First-principles data

crystal & system & theory & remark & atoms-in-molecules (AIM) charge on Ta in the ground state [e] & Bader charge on Ta in the core-hole state, including the charge of the hole [e] \\
\hline
bare cubic TaN(100), distorted & surface Ta atom (bonded to 5 N and H, and to C of the adsorbate; 0.6 Å below the adsorbate-free surface's top heavy atom) beside intact adsorbed GaEt3, coverage 0.65 per nm² & r2SCAN on r2SCAN+rVV10 geometries & the thin slab distorts; the surface is metastable, as it has a lower form & 1.79 & 1.29 \\